crystal & symmetry & functional & energy of formation [eV/atom] \\
\hline
S7 Sc5 & No. 12 & r2SCAN+rVV10 & -2.19 \\